MgZn2O3 (P-3m1), antimony substituting for magnesium, under +3% of biaxial strain in the (0001) plane ({111} on the underlying cubic axes), 1 in 4 by MACE-MPA-0 (machine-learned potential) → energy of substitution 6.31 eV
CdS (I4/mmm), aluminum substituting for cadmium, under +3% of biaxial strain in the (001) plane, 1 in 16 by SCAN (remark: doubtful: it includes the strain energy of another functional's geometry) → energy of substitution -0.65 eV
ordered Zr0.5Ti0.5Si (Pmn2_1), aluminum substituting for silicon (next to 2 Si, 4 Ti and 3 Zr), 1 in 16 by PBEsol → energy of substitution 0.96 eV
ST12 Ge, substitutional antimony (site 1 of 2), 1 in 24 by PBEsol (remark: doubtful) → energy of substitution 0.43 eV
TiNbSi4 (F222), zirconium substituting for titanium, 1 in 6 by SevenNet-l3i5 (machine-learned potential) → energy of substitution 0.04 eV
ordered WS1.25Se0.75 (P3m1), nitrogen substituting for sulfur (site 4 of 5), 1 in 15 by PBE+D3(BJ) → energy of substitution 1.81 eV
ordered Sn0.5Ge0.4Si0.1 (Cm), antimony substituting for tin (site 3 of 5), 1 in 15 by PBEsol → energy of substitution 0.31 eV
GaAlSb2 (R3m), Zn substituting for Al, 1 in 7 by PBE (remark: doubtful) → energy of substitution 0.43 eV
Zr2Rh (I4/mcm), Ni substituting for Rh, 1 in 8 by r2SCAN → energy of substitution 0.80 eV
In5AlAs6 (P3m1), lead substituting for indium (site 1 of 5), 1 in 15 by LDA → energy of substitution 1.22 eV
ordered Sn0.375Si0.625 (R3m), aluminum substituting for tin (site 1 of 3), 1 in 12 by WC (remark: doubtful: it includes the strain energy of another functional's geometry) → energy of substitution 0.25 eV
MgZn5O6 (P3m1), fluorine substituting for oxygen (site 2 of 6), 1 in 18 by SevenNet-l3i5 (machine-learned potential) → energy of substitution -0.21 eV
C15 CaPt2 (Fd-3m), scandium substituting for calcium, 1 in 8 by PBE → energy of substitution 0.21 eV
SrAuSi3 (I4mm), palladium substituting for gold, under +0.75% of biaxial strain in the (001) plane (on the ordered crystal's own axes), 1 in 9 by WC (remark: doubtful: it includes the strain energy of another functional's geometry) → energy of substitution -0.82 eV
HfMoAs4 (Cm), antimony substituting for arsenic (next to 3 As, 2 Hf and 3 Mo), 1 in 24 by PBEsol → energy of substitution 0.48 eV
Cu2TlInSe4 (I-4), Zn substituting for Cu (site 2 of 2), 1 in 8 by PBEsol (remark: doubtful: it includes the strain energy of another functional's geometry) → energy of substitution -0.62 eV